DFT results

formula & space group & functional & result \\
\hline
CHf$_{2}$N$_{3}$Zr$_{2}$ & Pmmm & DFT-HSE06 & theoretical band gap 0.00 eV \\
FLi$_{2}$O$_{2}$Rh & P$\bar{3}$m1 & PET-OMat-S (machine-learned potential) & volume 9.4 Å³ per atom \\
Cd$_{2}$Se$_{3}$TeZn$_{2}$ & Pm & Stillinger-Weber (force field) & softest optical mode frequency at q = 0 (negative if unstable) 70.63 cm^-1 \\
Al5AgS8 & F-43m & DFT-r2SCAN & theoretical smallest direct gap 1.952 eV \\
La$_{2}$MgY & P4mm & DFT-HSE06 & formation energy from the elements -0.06 eV per atom \\
CHf$_{2}$N$_{2}$Nb & Imm2 & DFT-PBEsol & electron-phonon resistivity at 300 K 26.1 μΩ·cm \\
Al$_{2}$Zn$_{3}$ & I4/mmm & DFT-r2SCAN & formation energy from the elements 0.04 eV per atom \\
Co$_{4}$FeNi & P3m1 & AM05 & magnetization M 1.59 μB per atom \\